Within r²SCAN, Sn-doped GaSb (F-43m, 5.5×10²⁰ cm⁻³, 3.12% of Sb sites substituted) (ordered doping with neutral centers, lattice parameters constrained to undoped r2SCAN+rVV10 values, excluding spin-orbit coupling) (remark: the same calculation in HSE06 missed its lab check) is found to have a theoretical change in the gap between the host-like VBM and CBM on doping of -0.021 eV.

Within HSE06 on r2SCAN geometries, diamond (Fd-3m) with Sb on 1.56% of the C sites (2.8×10²¹ cm⁻³) (periodic array of neutral dopants, at the undoped r2SCAN lattice, no spin-orbit coupling) (remark: this method missed its lab check) is found to have a theoretical change in the gap between the host-like VBM and CBM on doping of -0.408 eV.

Within LAK on r2SCAN+rVV10 geometries, 2H-MoTe$_{2}$ (P63/mmc) with a substitutional O_Te density of 5.4×10²⁰ cm⁻³ (2.08% of the Te sublattice) (non-SOC calculation, bulk layered phase, ordered array of charge-neutral dopants, undoped lattice constants from r2SCAN+rVV10) (remark: the same calculation in HSE06 missed its lab check) is found to have a theoretical change in the gap between the host-like VBM and CBM on doping of -0.026 eV.

anatase TiO$_{2}$ (I41/amd) with a 1.56% Sn fraction on the Ti sublattice (4.6×10²⁰ cm⁻³) (periodically repeated neutral dopants, lattice constants fixed at the undoped r2SCAN values, no SOC) was studied in r²SCAN (remark: the same calculation in HSE06 missed its lab check), where its theoretical change in the gap between the host-like VBM and CBM on doping equals 0.028 eV.